DFT (r2SCAN) run on Ti2Nb3Te4 (space group C2/m) finished: volume per atom = 21.9 A^3/atom